Calculated properties

r2SCAN+D3(BJ) predicts that Sr4Ca2P3At3 in No. 12 (remark: doubtful: it includes the strain energy of another functional's geometry) has an energy of mixing ΔE_mix (reference states: Sr2PAt and Ca2PAt, both in space group R-3m) of 6.337 meV per atom.
r2SCAN+D3(BJ) predicts that SrCa5P3At3 in No. 8 (remark: doubtful: it includes the strain energy of another functional's geometry) has an energy of mixing ΔE_mix (reference states: Sr2PAt and Ca2PAt, both in space group R-3m) of 4.531 meV per atom.